First-principles data

Within r2SCAN+SOC, Y2IrSi2 in P4/mbm is found to have a calculated electronic band gap of 0.00 eV. the (100) HfPt7 surface in I4/mmm (5.9 Å film) was studied in r2SCAN+SOC, where its calculated electronic band gap equals 0.00 eV.